{"formula": "m-HfO2", "case": "niobium replacing hafnium adjacent to hydrogen at an interstitial site, charge +1, spin 1/2, about C1 symmetry, nucleus: Hf with 7 O at 2.04 to 2.24 Å, 3.41 Å from the atom with the most spin", "xc": "DD-PBE0 on HSE06 geometries", "remark": "hardly checked against measurements for such a metal; the isotropic part lacks core polarization", "Hf-177 isotropic HFCC [MHz]": 8.36, "axial part (A∥ − A_iso)/2 of the ¹⁷⁷Hf hyperfine tensor [MHz]": 0.26}
{"formula": "HfSiO4", "sg": "I41/amd", "case": "La on Hf's site next to a vacancy of O, charge -2, spin 1/2, about Cs symmetry, nucleus: Hf with 7 O at 2.10 to 2.28 Å, with the most spin", "xc": "r²SCAN on HSE06 geometries", "remark": "hardly checked against measurements for such a metal; the orbital term is left out, and may be large; the isotropic part lacks core polarization", "Hf-177 isotropic HFCC [MHz]": 168, "axial part (A∥ − A_iso)/2 of the ¹⁷⁷Hf hyperfine tensor [MHz]": 12.0}